rutile SnO2 (P42/mnm) by MACE-MPA-0 (machine-learned potential) → energy relative to the P6422 phase -388.3 meV per atom
TiO2 (P3221) by PBE+U (remark: doubtful: it includes the strain energy of another functional's geometry) → energy relative to the P6422 phase 0.01 meV per atom